Simulation summary

Compound	Space group	System	Theory	Result
orthorhombic ZrTa3Ga2	Fmm2	(110) face, 8.9 Å slab	HISS	WF 4.04 eV
MgHf2C	R3m	Si substituting for C, 1 in 7	DFT-r2SCAN	electronic density of states near the Fermi level (within about 0.4 eV) 0.579 states/eV per atom